With optB88-vdW, we obtain for tungsten diselenide (WSe₂) (space group P6₃/mmc, #194) (2H, tensile loading ∥ [10-10], uniaxial stress state) a true stress at 1% tensile strain of 1.66 GPa, a true stress at 2.5% tensile strain of 3.98 GPa, a true stress at 5% tensile strain of 7.41 GPa, a true stress at 7.5% tensile strain of 10.4 GPa, a true stress at 10% tensile strain of 12.9 GPa and a true stress at 12.5% tensile strain of 15.0 GPa.
Calculations on an ordered alloy with Re substituting for 1 of 16 Mo atoms in molybdenum (Mo) (space group Im-3m, #229) (uncharged Mo₁₅Re ordered cell, symmetry Pm-3m, pulled along [100] under uniaxial stress) with DFT-PBEsol yield a true stress at 1% tensile strain of 3.99 GPa, a true stress at 2.5% tensile strain of 9.67 GPa, a true stress at 5% tensile strain of 17.7 GPa, a true stress at 7.5% tensile strain of 23.4 GPa, a true stress at 10% tensile strain of 27.4 GPa and a true stress at 11.2% tensile strain of 28.5 GPa.
With DFT-r2SCAN, we obtain for indium arsenide (InAs) (space group F-43m, #216) ([111] tensile test under a steady hydrostatic tensile preload of 2 GPa, otherwise free to deform, stress and strain zeroed after preloading) a true stress at 1% tensile strain of 0.87 GPa, a true stress at 2.5% tensile strain of 2.14 GPa, a true stress at 5% tensile strain of 4.10 GPa, a true stress at 7.5% tensile strain of 5.79 GPa, a true stress at 10% tensile strain of 7.11 GPa and a true stress at 12.5% tensile strain of 7.91 GPa.
Calculations on TaN (space group P-62m) (ε-phase structure, in tension along [0001], other stresses relaxed) with DFT-r2SCAN (remark: past the first instability in r2SCAN) yield a true stress at 35% tensile strain of 79.1 GPa, a true stress at 37.5% tensile strain of 78.4 GPa and a true stress at 40% tensile strain of 77.1 GPa.
Calculations on indium phosphide (InP) (space group P6₃mc, #186) (WZ, [10-10] tension, other σij = 0) with DFT-PBEsol yield a true stress at 1% tensile strain of 0.88 GPa, a true stress at 2.5% tensile strain of 2.20 GPa, a true stress at 5% tensile strain of 4.34 GPa, a true stress at 7.5% tensile strain of 6.39 GPa, a true stress at 10% tensile strain of 8.21 GPa and a true stress at 12.5% tensile strain of 9.71 GPa.
With DFT-PBEsol, we obtain for an ordered alloy with Zn substituting for 1 of 16 Ge atoms in germanium (Ge) (space group Fd-3m, #227) (charge-neutral Ge₁₅Zn cell with F-43m symmetry, under [111] uniaxial tensile stress, remaining stresses zero) a true stress at 15% tensile strain of 12.0 GPa, a true stress at 17.5% tensile strain of 12.8 GPa, a true stress at 18.8% tensile strain of 13.0 GPa, a true stress at 20% tensile strain of 12.9 GPa, a true stress at 22.5% tensile strain of 12.8 GPa and a true stress at 25% tensile strain of 12.7 GPa.
With DFT-r2SCAN, we obtain for niobium nitride (NbN) (space group Fm-3m, #225) (stretched along [111] with all other stress components relaxed to a constant 8 GPa hydrostatic pressure, stress and strain in excess of their hydrostatic values) (remark: in r2SCAN the structure is unstable, or nearly so, even before it's strained) a true stress at 55% tensile strain of 111.5 GPa, a true stress at 57.5% tensile strain of 110.7 GPa and a true stress at 60% tensile strain of 109.0 GPa.
With DFT-r2SCAN, we obtain for aluminum arsenide (AlAs) (space group F-43m, #216) (under uniaxial strain perpendicular to (111), in-plane lattice parameters fixed) a true stress at 1.2% tensile strain of 1.81 GPa, a true stress at 3% tensile strain of 4.36 GPa, a true stress at 6% tensile strain of 8.14 GPa, a true stress at 9% tensile strain of 11.2 GPa, a true stress at 12% tensile strain of 13.4 GPa and a true stress at 15% tensile strain of 14.6 GPa.
With RPBE, we obtain for zinc oxide (ZnO) (space group P6₃mc, #186) (WZ, [10-11] tension, other σij = 0) a true stress at 15% tensile strain of 16.2 GPa, a true stress at 16.2% tensile strain of 17.0 GPa and a true stress at 17.5% tensile strain of 16.7 GPa.
Calculations on equiatomic iron-cobalt (CoFe) (space group Pm-3m, #221) (under uniaxial tension along [111], all other stress components relaxed) with RPBE (remark: past the first instability in PBEsol) yield a true stress at 20% tensile strain of 24.5 GPa, a true stress at 22.5% tensile strain of 25.0 GPa, a true stress at 25% tensile strain of 25.3 GPa, a true stress at 27.5% tensile strain of 25.4 GPa, a true stress at 30% tensile strain of 25.3 GPa and a true stress at 32.5% tensile strain of 25.0 GPa.
With DFT-PBEsol, we obtain for PtSi (space group Pnma) (MnP-type structure, axes b < a < c, in tension along [100], other stresses relaxed) (remark: in r2SCAN the structure is unstable, or nearly so, even before it's strained) a true stress at 13.8% tensile strain of 11.8 GPa, a true stress at 15% tensile strain of 12.1 GPa, a true stress at 17.5% tensile strain of 12.5 GPa, a true stress at 18.8% tensile strain of 12.3 GPa and a true stress at 20% tensile strain of 11.9 GPa.
Calculations on tantalum disilicide (TaSi₂) (space group P6₂22, #180) (C40 structure, uniaxial tension along [10-10], all other stress components relaxed) with DFT-r2SCAN yield a true stress at 15% tensile strain of 25.6 GPa and a true stress at 17.5% tensile strain of 25.0 GPa.